compound  symmetry  system  method  remark  a_iso(¹⁷O) [MHz]  oxygen-17 anisotropic hyperfine constant b, defined by A∥ = a + 2b [MHz]  ¹⁷O NQCC [MHz]  N↑ − N↓ in the atom's Voronoi cell [electrons]
alpha-quartz SiO2  P3221  As on Si's site next to Mg on Si's site, charge 0, spin 1/2, about C1 symmetry, nucleus: O with 1 Si at 1.61 Å and 1 Mg at 1.90 Å, with the most spin  DD-PBE0 on HSE06 geometries  HSE06, which gave the structure, may spread the hole too far  -50.3  -106  -11.8  0.682